First-principles data

Cu5BO3Se (#1)
functional: r2SCAN+rVV10
calculated minimum direct band gap: 0.09 eV

Mn2Co4SbAs (#123), (111) face
functional: DFT-r2SCAN
specific surface energy: 1.67 J m-2